zinc blende indium phosphide (F-43m), gallium on the phosphorus site (GaP), charge -1, spin 1/2, about C1 symmetry, nucleus: P with 4 In at 2.56 to 2.57 Å, 4.24 Å from the atom with the most spin | DD-PBE0 on HSE06 geometries (remark: the isotropic part lacks core polarization) | ³¹P Fermi contact hyperfine constant 57.9 MHz | ³¹P dipolar HFC A<sub>dip</sub> (A∥ = A<sub>iso</sub> + 2A_dip) 19.2 MHz
cubic gallium phosphide, chromium on the gallium site (CrGa), charge 0, spin 3/2, about C3v symmetry, nucleus: P with 3 Ga at 2.35 Å and 1 Cr at 2.38 Å, 2.38 Å from the atom with the most spin | hybrid DFT (HSE06) (remark: the isotropic part lacks core polarization) | ³¹P Fermi contact hyperfine constant -10.4 MHz | ³¹P dipolar HFC A<sub>dip</sub> (A∥ = A<sub>iso</sub> + 2A_dip) 1.70 MHz